Computed values

At the DFT (r2SCAN) level, CaPtGa2O5 (space group P2/m) shows a volume per atom of 11.6 A^3/atom.
According to r2SCAN+U, MnSi2B2O8 (space group P-31c) has a compression modulus of 152 GPa.
According to rev-vdW-DF2, SbTeCl (space group F-43m) has a theoretical VBM–CBM gap of 1.19 eV.
According to DFT (r2SCAN), a ThMn4Al8(111) slab (space group I4/mmm) has an E_surf of 1.53 J/m².
At the hybrid DFT (HSE06) level, BaNi6Cr6GeO18 (space group R-3) shows a HSE06 Young's modulus of 254 GPa, a G_HSE06 of 102 GPa and a B of 169 GPa.
At the hybrid DFT (HSE06) level, HBO2 (space group P212121) shows a theoretical minimum vertical gap between the valence and conduction bands of 8.97 eV.
At the DFT (r2SCAN) level, Sc2Sn (space group P6_3/mmc) shows a largest local moment of 0.73 μB, a magnetization of 0.31 T, a modulus of the electron spin polarization P(EF) of 26 % and an E(lowest non-FM order) − E(FM) of 35 meV per magnetic atom.
According to r2SCAN+rVV10, Ga3SbAs2 (space group Cc) has a crystallographic density Dx of 5.47 g cm⁻³, a signed distance to the hull of all other phases (positive above) of 22 meV/atom and a cohesive energy Ec of 3.34 eV atom⁻¹.
At the DFT (r2SCAN) level, ZnGa2SiAs4 (space group I-42m) shows a formation energy of -0.37 eV atom⁻¹.
At the DFT (r2SCAN) level, WMnB4 (space group R-3m) shows a magnetization M of 0.00 μB/atom.
According to r2SCAN+rVV10, a V2FeCo(211) slab (space group Fm-3m) has a vacuum work function of 4.21 eV.
At the r2SCAN+U level, Mg3TiO4 (space group P-3m1) shows a volume per atom of 9.7 A^3/atom.